First-principles data

reduced-density amorphous InGaZnO4 (ρ = 5.24 g cm⁻³), O atom (bonded to 2 In and 1 Zn at 1.90 to 2.09 Å), no defects, quench #5 by HSE06 on r²SCAN geometries (remark: such values missed their lab check; a learned potential made the glass) => C_Q (e²qQ/h) of ¹⁷O 4.72 MHz